monoclinic Ti2CoSb in P21/m (constrained to the Zr2CoSb lattice) was studied in optPBE-vdW, where its D(E) averaged from about 0.2 eV below to about 0.2 eV above E_F equals 0.958 states/eV per atom.
Within HSE, Sr2UCdO6 in Fm-3m is found to have a mean atomic volume of 15.5 Å3/atom.